crystal, space group, system, theory, remark, result
ScPd2In2, P-3m1, "(0001) surface, 5.5 Å film", MS-PBEl, doubtful, electronic DOS in a window of about ±0.2 eV centered on the Fermi energy 0.515 states/eV per atom
TiNbSe, "P4/nmm, no. 129", "isolated sheet, 2 layers", HSE06+D3(BJ), -, electronic DOS in a window of about ±0.2 eV centered on the Fermi energy 0.433 states/eV per atom
ScFe6Ge4, R-3m, "(0001) surface, 19.6 Å film", vdW-DF2, not the ground state, electronic DOS in a window of about ±0.2 eV centered on the Fermi energy 1.024 states/eV per atom; near-E_F spin polarization -24.34 %; maximum site-projected spin moment 2.082 μB
(101̄1)-oriented VW₈Mo₄ surface, "R3̄m, no. 166", 11.4 Å film, GAM, -, electronic DOS in a window of about ±0.2 eV centered on the Fermi energy 0.748 states/eV per atom
HfTaW2Si2, Fmm2, -, OFR2, -, electronic DOS in a window of about ±0.2 eV centered on the Fermi energy 0.717 states/eV per atom
(100)-oriented Mn₃Fe₄ surface, "C2/m, no. 12", 8.0 Å film, LDA, -, electronic DOS in a window of about ±0.2 eV centered on the Fermi energy 1.362 states/eV per atom; near-E_F spin polarization 31.26 %; maximum site-projected spin moment 2.537 μB
(101̄1)-oriented Cr₂Mn surface, "P3̄m1, no. 164", 9.9 Å film, HSE06, -, electronic DOS in a window of about ±0.2 eV centered on the Fermi energy 0.856 states/eV per atom
(110)-oriented MgNi₂Ga surface, "P4/mmm, no. 123", 4.1 Å film, HSE06, doubtful, electronic DOS in a window of about ±0.2 eV centered on the Fermi energy 0.528 states/eV per atom
La₃Bi₂Te, "Immm, no. 71", -, r2SCAN, -, electronic DOS in a window of about ±0.2 eV centered on the Fermi energy 0.371 states/eV per atom
(112̄0)-oriented ordered Sr₀.₂₅Ca₀.₇₅Cu surface, "P3m1, no. 156", 8.3 Å film, HISS, doubtful, electronic DOS in a window of about ±0.2 eV centered on the Fermi energy 0.506 states/eV per atom
(101)-oriented HfV₂Ga₄ surface, "I4/mmm, no. 139", 8.0 Å film, PBEsol, -, electronic DOS in a window of about ±0.2 eV centered on the Fermi energy 0.841 states/eV per atom
(010)-oriented CrPt₅ surface, "Cmmm, no. 65", 5.8 Å film, HISS, -, electronic DOS in a window of about ±0.2 eV centered on the Fermi energy 0.380 states/eV per atom; near-E_F spin polarization 14.12 %; maximum site-projected spin moment 3.478 μB
Y5N, R-3m, "(11-20) surface, 3.5 Å film", PBEsol, -, electronic DOS in a window of about ±0.2 eV centered on the Fermi energy 1.741 states/eV per atom
HfZr₂Cr₂N₅, "C2/m, no. 12", -, PBEsol, -, electronic DOS in a window of about ±0.2 eV centered on the Fermi energy 0.393 states/eV per atom; near-E_F spin polarization 3.24 %; arithmetic mean of the Voigt and Reuss shear moduli 140.3 GPa; Young's modulus (Voigt–Reuss–Hill average) 353.2 GPa; maximum site-projected spin moment 2.219 μB; Poisson's ratio ν_H in the Hill approximation 0.259
Ti3Ni5, P4/mmm, "(110) surface, 4.3 Å film", HSE06, -, electronic DOS in a window of about ±0.2 eV centered on the Fermi energy 0.582 states/eV per atom
(110)-oriented YAgCuIn surface, "F4̄3m, no. 216", 9.5 Å film, HSE06, -, electronic DOS in a window of about ±0.2 eV centered on the Fermi energy 0.432 states/eV per atom
Pd₃Te₂, "Cmcm, no. 63", -, r2SCAN, -, electronic DOS in a window of about ±0.2 eV centered on the Fermi energy 0.579 states/eV per atom
(001)-oriented AgZn₄ surface, "C2/m, no. 12", 16.5 Å film, r2SCAN+SOC, doubtful, electronic DOS in a window of about ±0.2 eV centered on the Fermi energy 0.251 states/eV per atom
Fe₃Ni, "R3̄m, no. 166", -, PBEsol+SOC, -, electronic DOS in a window of about ±0.2 eV centered on the Fermi energy 0.900 states/eV per atom; maximum site-projected spin moment 2.544 μB; maximum absolute local orbital moment 0.056 μB
(100)-oriented YRh₂B₂C surface, "I4/mmm, no. 139", 5.6 Å film, r2SCAN+SOC, -, electronic DOS in a window of about ±0.2 eV centered on the Fermi energy 0.344 states/eV per atom
(101)-oriented Mg₂Pt₄Pd₂B surface, "I4/mmm, no. 139", 13.9 Å film, v2-sregTM, doubtful, electronic DOS in a window of about ±0.2 eV centered on the Fermi energy 0.491 states/eV per atom
(112̄0)-oriented RuCoNi₂ surface, "P6̄m2, no. 187", 5.1 Å film, HISS, "doubtful: the run may have ended in a false, metastable or unconverged electronic or spin state", electronic DOS in a window of about ±0.2 eV centered on the Fermi energy 0.282 states/eV per atom; near-E_F spin polarization -7.30 %; maximum site-projected spin moment 2.119 μB
(010)-oriented La₄RuIr surface, "Cmmm, no. 65", 14.2 Å film, r2SCAN, -, electronic DOS in a window of about ±0.2 eV centered on the Fermi energy 0.716 states/eV per atom
(110)-oriented IrNi₅Zn₄ surface, "P4/mmm, no. 123", 7.4 Å film, HSE06, -, electronic DOS in a window of about ±0.2 eV centered on the Fermi energy 0.397 states/eV per atom
(100)-oriented LaZnRhGe₂ surface, "I4̄m2, no. 119", 8.3 Å film, r2SCAN, -, electronic DOS in a window of about ±0.2 eV centered on the Fermi energy 0.530 states/eV per atom
(112̄0)-oriented NiAuAgIn₂ surface, "P3m1, no. 156", 8.8 Å film, PBEsol, doubtful, electronic DOS in a window of about ±0.2 eV centered on the Fermi energy 0.518 states/eV per atom
(112̄0)-oriented PtCu₂ surface, "P3̄m1, no. 164", 8.0 Å film, LDA, -, electronic DOS in a window of about ±0.2 eV centered on the Fermi energy 0.598 states/eV per atom
(110)-oriented PtCu₄ surface, "I4/mmm, no. 139", 7.7 Å film, optB88-vdW, -, electronic DOS in a window of about ±0.2 eV centered on the Fermi energy 0.387 states/eV per atom
(010)-oriented ZrCoSi surface, "P2₁/m, no. 11", 7.5 Å film, r2SCAN, -, electronic DOS in a window of about ±0.2 eV centered on the Fermi energy 0.734 states/eV per atom
IrNi3Se8, P-3m1, "sheet, 2 layers", rVV10, -, electronic DOS in a window of about ±0.2 eV centered on the Fermi energy 0.428 states/eV per atom
(110)-oriented ScAg₄ surface, "I4/m, no. 87", 9.2 Å film, PBEsol, -, electronic DOS in a window of about ±0.2 eV centered on the Fermi energy 0.592 states/eV per atom
(101̄0)-oriented TaWN surface, "P31m, no. 157", 9.0 Å film, HSE06, -, electronic DOS in a window of about ±0.2 eV centered on the Fermi energy 0.401 states/eV per atom